gaseous InOF⁻ (doublet, anion of: fluorooxoindium) was studied in ωB97X-D3(BJ), where its In Hirshfeld charge equals 0.11 e, its O Hirshfeld charge equals -0.62 e, its F Hirshfeld charge equals -0.49 e, its Hirshfeld ρs(In) equals 0.39, its Hirshfeld ρs(O) equals 0.56 and its Hirshfeld ρs(F) equals 0.05.